With DFT (PBE), we obtain for Fe₃BP [Cmcm] a largest atomic spin magnetic moment of 1.470 μ_B.

With DFT (PBEsol), we obtain for TiNbTa2Si8 [C222] (-3.6% biaxial strain in the (010) plane) a near-Fermi-level density of states (DOS, window half-width ≈ 0.4 eV) of 0.290 states/eV per atom.

Calculations on GeBi₂S₂Te₂ [R3m] with rev-vdW-DF2 yield a density of 6.978 g/cm3, a mean nearest-neighbor separation of 2.856 Å, an a-axis lattice constant of 4.128 Å, a lattice constant c of 39.18 Å and a first-shell ⟨d⟩ at the Bi site of 3.099 Å.

Calculations on Sr₃NAs [Pnma] (on the lattice of Ca3NAs) with PW91 yield an electron effective mass of 0.41 m_0.

With HSE06@PBE, we obtain for a nanosheet of In₃GaTe₄ (remark: doubtful) an ionization energy of 5.81 eV.

Calculations on GaAlNAs [Pmm2] with PET-MAD-S 1.6 (machine-learned potential) yield a formation energy per atom of -0.47 eV/atom.

Calculations on BaSrHfTiO₆ [F4̄3m] (at 5 GPa) with r2SCAN+rVV10 yield a calculated band gap of 3.02 eV.

With PBE+U, we obtain for Li₂FeMn₃O₈ [R3̄m] a largest atomic spin magnetic moment of 4.320 μ_B.

With r2SCAN meta-GGA, we obtain for SnFe₃Mn₄O₁₂ [Im3̄] a total magnetic moment per atom of 0.00 μB per atom.

Calculations on Mg2Pb3S4Se [Imm2] (+3% biaxial strain in the (001) plane) with DFT (PBEsol) yield an average volume per atom of 24.1 Å³ per atom.

With PET-OMAD-S (machine-learned potential), we obtain for Y₃Sc₂InN₆ [P3m1] a shear modulus (VRH average) of 110.2 GPa, a Young's modulus E in the Hill approximation of 272.8 GPa, an elastic stiffness constant C11 of 332.6 GPa, an elastic stiffness constant C12 of 100.4 GPa, an elastic stiffness constant C13 of 90.96 GPa and an elastic stiffness constant C33 of 332.5 GPa.

With MACE-MPA-0+D3(BJ) (machine-learned potential), we obtain for LaLuAl2O6 [I-42m] a formation energy per atom of -3.55 eV/atom.

Calculations on a sheet of InS with DFT (PBE) yield an ionization energy of 5.74 eV.

With DFT (PBE), we obtain for YAlO₃ [R32] a calculated minimum direct band gap of 4.252 eV.

With HSE06 hybrid DFT, we obtain for Sb₈Te₃Se₉ [Pm] (+1% uniaxial strain along [010]) a calculated minimum direct band gap of 0.902 eV.

Calculations on Nb [Im-3m] with DFT (PBEsol) yield a near-Fermi-level density of states (DOS, window half-width ≈ 0.2 eV) of 1.481 states/eV per atom and an average Fermi velocity of 5.775 10⁵ m/s.